According to r2SCAN+rVV10 with HSE06 band edges, SrWO₄(001)/Cu₃VS₄(100) has a VBO (SrWO₄ − Cu₃VS₄) of -2.17 eV and a CBO (SrWO₄ − Cu₃VS₄) of 1.77 eV.
According to r2SCAN+rVV10 with HSE06 band edges, Sb₂Se₃(101)/CeO₂(110) has a VBO (Sb₂Se₃ − CeO₂) of 0.580 eV and a CBO (Sb₂Se₃ − CeO₂) of -1.56 eV.
According to r2SCAN+rVV10 with HSE06 band edges, P-31m CdAs2O6(10-10) on Fm-3m Rb2TeCl6(100) has a VBO (CdAs₂O₆ − Rb₂TeCl₆) of -3.37 eV and a CBO (CdAs₂O₆ − Rb₂TeCl₆) of -2.22 eV.
According to r2SCAN+rVV10 with HSE06 band edges, P212121 KAs(001) on F-43m BP(110) has a VBO (KAs − BP) of 1.09 eV and a CBO (KAs − BP) of 0.482 eV.
According to r2SCAN+rVV10 with HSE06 band edges, P-3m1 ZrS2(0001) on P-3m1 CaZn2As2(0001) has a VBO (ZrS₂ − CaZn₂As₂) of -1.23 eV and a CBO (ZrS₂ − CaZn₂As₂) of -0.771 eV.
According to r2SCAN+rVV10 with HSE06 band edges, Si₂N₂O(110)/CdCN₂(01-12) has a VBO (Si₂N₂O − CdCN₂) of -0.548 eV and a CBO (Si₂N₂O − CdCN₂) of 2.51 eV.
According to r2SCAN+rVV10 with HSE06 band edges, cubic CdSe(110)/BaSe(100) has a VBO (CdSe − BaSe) of 0.248 eV and a CBO (CdSe − BaSe) of -1.03 eV.
At the r2SCAN+rVV10 with HSE06 band edges level, BeSe(100)/MgS(100) shows a VBO (BeSe − MgS) of 0.957 eV and a CBO (BeSe − MgS) of 0.458 eV.
According to r2SCAN+rVV10 with HSE06 band edges, P212121 KAs(001) on Fm-3m Na2S(110) has a VBO (KAs − Na₂S) of 2.62 eV and a CBO (KAs − Na₂S) of 0.381 eV.
At the r2SCAN+rVV10 with HSE06 band edges level, Pm-3m PbTiO3(110) on C2 BaTi2O5(10-1) shows a VBO (PbTiO₃ − BaTi₂O₅) of 0.738 eV and a CBO (PbTiO₃ − BaTi₂O₅) of -0.125 eV.
According to r2SCAN+rVV10 with HSE06 band edges, NaF(100)/CdTe(100) has a VBO (NaF − CdTe) of -4.54 eV and a CBO (NaF − CdTe) of 3.00 eV.
At the r2SCAN+rVV10 with HSE06 band edges level, Ag₂SiO₃(011)/TiO₂(100) (P4₂/mnm) shows a VBO (Ag₂SiO₃ − TiO₂) of 0.670 eV and a CBO (Ag₂SiO₃ − TiO₂) of -0.685 eV.
At the r2SCAN+rVV10 with HSE06 band edges level, ZnGa₂Se₄(100)/InGaP₂(001) [zincblende (100)] shows a VBO (ZnGa₂Se₄ − InGaP₂) of -0.989 eV and a CBO (ZnGa₂Se₄ − InGaP₂) of -0.341 eV.
According to r2SCAN+rVV10 with HSE06 band edges, RbErO₂(10-14)/cubic GeTe(110) (remark: 4f levels left out) has a VBO (RbErO₂ − GeTe) of -2.45 eV and a CBO (RbErO₂ − GeTe) of 2.36 eV.
At the r2SCAN+rVV10 with HSE06 band edges level, RbErO₂(0001)/Ge(111) (remark: 4f levels left out) shows a VBO (RbErO₂ − Ge) of -1.00 eV and a CBO (RbErO₂ − Ge) of 3.42 eV.
At the r2SCAN+rVV10 with HSE06 band edges level, SrMnO₃(111)/PtF₄(100), coincidence cell 2 shows a VBO (SrMnO₃ − PtF₄) of 0.490 eV and a CBO (SrMnO₃ − PtF₄) of -0.862 eV.
At the r2SCAN+rVV10 with HSE06 band edges level, P63/mmc CuAlO2(11-20) on R-3m RbTbSe2(10-14) (remark: 4f levels left out) shows a VBO (CuAlO₂ − RbTbSe₂) of -0.456 eV and a CBO (CuAlO₂ − RbTbSe₂) of 0.508 eV.
At the r2SCAN+rVV10 with HSE06 band edges level, CaBr₂(100)/RuAl₂(101) shows a VBO (CaBr₂ − RuAl₂) of -3.16 eV and a CBO (CaBr₂ − RuAl₂) of 2.13 eV.
At the r2SCAN+rVV10 with HSE06 band edges level, ZrOS(110)/Si(100), coincidence cell 2 shows a VBO (ZrOS − Si) of -2.23 eV and a CBO (ZrOS − Si) of 0.133 eV.
According to r2SCAN+rVV10 with HSE06 band edges, AlInN₂(010) [wurtzite (10-10)]/TaON(100) has a VBO (AlInN₂ − TaON) of 1.14 eV and a CBO (AlInN₂ − TaON) of 0.580 eV.
At the r2SCAN+rVV10 with HSE06 band edges level, LaGaO₃(001)/cubic ZnS(110) shows a VBO (LaGaO₃ − ZnS) of -1.81 eV and a CBO (LaGaO₃ − ZnS) of 0.287 eV.
At the r2SCAN+rVV10 with HSE06 band edges level, CaMg₂Bi₂(0001)/Xe(111) shows a VBO (CaMg₂Bi₂ − Xe) of 4.54 eV and a CBO (CaMg₂Bi₂ − Xe) of -1.86 eV.
At the r2SCAN+rVV10 with HSE06 band edges level, CdZnTe₂(112) [zincblende (110)]/Tm₂O₂S(0001) (remark: 4f levels left out) shows a VBO (CdZnTe₂ − Tm₂O₂S) of 1.04 eV and a CBO (CdZnTe₂ − Tm₂O₂S) of -1.57 eV.
At the r2SCAN+rVV10 with HSE06 band edges level, I4/mmm Ca2ZnN2(001) on P2/c ScTaO4(010) shows a VBO (Ca₂ZnN₂ − ScTaO₄) of 3.74 eV and a CBO (Ca₂ZnN₂ − ScTaO₄) of -0.449 eV.
According to r2SCAN+rVV10 with HSE06 band edges, BaMg₂Bi₂(0001)/hexagonal BN(0001) has a VBO (BaMg₂Bi₂ − BN) of 3.51 eV and a CBO (BaMg₂Bi₂ − BN) of -1.43 eV.
At the r2SCAN+rVV10 with HSE06 band edges level, cubic HfO₂(110)/trigonal SiO₂(10-10) shows a VBO (HfO₂ − SiO₂) of 0.344 eV and a CBO (HfO₂ − SiO₂) of -2.09 eV.
At the r2SCAN+rVV10 with HSE06 band edges level, NaYS₂(0001)/BaAgSb(10-10) shows a VBO (NaYS₂ − BaAgSb) of -2.05 eV and a CBO (NaYS₂ − BaAgSb) of 0.780 eV.
According to r2SCAN+rVV10 with HSE06 band edges, Ba₂ZnAs₂(110)/As₂Te₃(001) has a VBO (Ba₂ZnAs₂ − As₂Te₃) of 0.381 eV and a CBO (Ba₂ZnAs₂ − As₂Te₃) of 0.832 eV.
At the r2SCAN+rVV10 with HSE06 band edges level, MgB₄(100)/Ba₂Bi₂O₅(10-1) shows a VBO (MgB₄ − Ba₂Bi₂O₅) of 3.22 eV and a CBO (MgB₄ − Ba₂Bi₂O₅) of 1.16 eV.
According to r2SCAN+rVV10 with HSE06 band edges, Fd-3m CoAl2O4(111) on P63/mmc WS2(0001) has a VBO (CoAl₂O₄ − WS₂) of -1.32 eV and a CBO (CoAl₂O₄ − WS₂) of 2.26 eV.
According to r2SCAN+rVV10 with HSE06 band edges, Fm-3m TbN(100) on F-43m InP(110) (remark: 4f levels left out) has a VBO (TbN − InP) of 0.0284 eV and a CBO (TbN − InP) of -0.624 eV.
At the r2SCAN+rVV10 with HSE06 band edges level, Ba₃V₂O₈(01-12)/CuGaSe₂(110) shows a VBO (Ba₃V₂O₈ − CuGaSe₂) of -3.31 eV and a CBO (Ba₃V₂O₈ − CuGaSe₂) of 0.664 eV.